First-principles data

When a pair made of Al incorporated on the Si sublattice and a missing Si atom in 4H-carborundum (h and k Si sites, moment 1 μB for q = 0 and 2 μB for q = -1, metastable structure for q = 0) is calculated with r2SCAN (remark: the same atoms are lower as another defect; may be a broken-symmetry spin state; the spin is unsure; the pair isn't bound at some charges; such values missed their lab check), the free-to-bound emission linewidth at 0 K (electron capture in charge state 0) is 0.30 eV. We ran HSE06 on H in an interstitial position in bixbyite scandium sesquioxide (M_tot = 1 μ_B at q = 0, M_tot = 0 μ_B at q = -1) (remark: one charge is never the lowest (negative U); such values missed their lab check) and found that its free-to-bound emission linewidth at 0 K (electron capture in charge state 0) is 0.68 eV. When a Si self-interstitial in elemental silicon (M_tot = 0 μ_B at q = 0, M_tot = 1 μ_B at q = -1) is calculated with HSE06 (remark: such values missed their lab check), the spectral width of the emission at T = 0 K (h⁺ capture, initial q = -1) is 0.09 eV. When vanadium incorporated on the Al sublattice in aluminium nitride (M_tot = 1 μ_B at q = +1, M_tot = 2 μ_B at q = 0) is calculated with DD-r²SCAN (remark: such values missed their lab check), the free-to-bound emission linewidth at 0 K (electron capture in charge state +1) is 0.67 eV and the spectral width of the emission at T = 0 K (h⁺ capture, initial q = 0) is 0.64 eV. When a pair made of Cd incorporated on the Ga sublattice and a missing Ga atom in gallium mononitride (net spin moment: 2 μB for charge 0, 3 μB for charge -1, metastable defect configuration for charge 0) is calculated with HISS (remark: the same atoms are lower as another defect; may be a broken-symmetry spin state; the spin is unsure; such values missed their lab check), the spectral width of the emission at T = 0 K (h⁺ capture, initial q = -1) is 0.43 eV. When Tc incorporated on the Al sublattice in alpha-aluminum(III) oxide (M_tot = 3 μ_B at q = +1, M_tot = 2 μ_B at q = 0) is calculated with DD-r²SCAN (remark: such values missed their lab check), the free-to-bound emission linewidth at 0 K (electron capture in charge state +1) is 0.75 eV and the spectral width of the emission at T = 0 K (h⁺ capture, initial q = 0) is 0.75 eV. We ran HSE06 on a pair made of Y incorporated on the Hf sublattice and a missing O atom in baddeleyite-type hafnium(IV) oxide (O site type: 3 × Hf at mean 2.08 Å, spin polarization 0 μB at q = +1 and 1 μB at q = 0, metastable minimum used for q = 0) (remark: the host also self-traps holes; such values missed their lab check) and found that its spectral width of the emission at T = 0 K (h⁺ capture, initial q = 0) is 0.52 eV. We ran DD-r²SCAN on Au on Ti's site in rutile TiO2 [P42/mnm] (net spin 1 μB at charge 0 and 0 μB at charge -1, in a metastable form at charge 0 and -1) (remark: one charge is never the lowest (negative U); depends on the cell's size; the host also self-traps holes; a lower state was found; such values missed their lab check) and found that its spectral width of the emission at T = 0 K (h⁺ capture, initial q = -1) is 0.55 eV.